GGA-PBE run on lanthanum titanium tantalum oxide LaTi2TaO8 (I-4m2) finished: electron effective mass = 1.09 electron masses
PBE+D3(BJ) run on hafnium platinum selenide HfPtSe4 (P2/m), under biaxial strain of -1.5% in the (100) plane finished: lattice constant a = 5.956 Å, lattice constant b = 3.687 Å, lattice constant c = 6.020 Å, density = 8.668 g/cm³, mean distance to the nearest neighbour = 2.571 Å, shortest distance from Hf to its first shell of neighbours = 2.644 Å
GGA-PBEsol run on BiSbO4 (P2_1/c), under biaxial strain of -1.5% in the (001) plane finished: longest distance from O to its first shell of neighbours = 2.008 Å, strain normal to the (001) plane = 2.242 %
GGA-PBE run on magnesium cadmium zinc selenide MgCd2Zn2Se5 (C2/m) (remark: doubtful) finished: density of states within about 0.2 eV of the Fermi level = 0.115 states/eV per atom